Computed values

Crystal & Symmetry & Case & Method & Remark & Formation enthalpy [eV/atom] \\
\hline
Hf4NiPd7Sn4 & P-43m & - & r2SCAN & - & -0.7 \\
Pt3SeS3Te2 & P3m1 & P3m1 order with 17% unlike pairs & HSE06+D3(BJ) & doubtful: it includes the strain energy of another functional's geometry & -0.4 \\
WAsS5 & C2/c & - & PBEsol & - & -0.1 \\
Ti2Co3Ga & R-3m & - & MACE-MPA-0 (machine-learned potential) & - & -0.4 \\
CaScAu2Ge2 & P-3m1 & - & r²SCAN-L & doubtful: it includes the strain energy of another functional's geometry & -0.6 \\
monoclinic Sr$_2$CaCl$_6$ & C2/m & - & PBEsol+D3(BJ) & doubtful: it includes the strain energy of another functional's geometry & -2.6 \\
orthorhombic CsNa$_2$P & Pmmn & - & HSE06 & - & -0.3 \\
RuFeCo4 & Pmmm & - & r2SCAN & doubtful: it includes the strain energy of another functional's geometry & 0.1 \\